crystal	symmetry	measured	theory	computed widest gap near the Fermi level [eV]	computed gap between filled and empty levels [eV]
orthorhombic ordered GaP0.75As0.25	Cmc21	GaP0.75As0.25 (alloy, F-43m): band gap 2.12 eV (300 K, indirect, single-crystal epitaxial film, optical measurement)	DFT-HSE06	1.936	1.936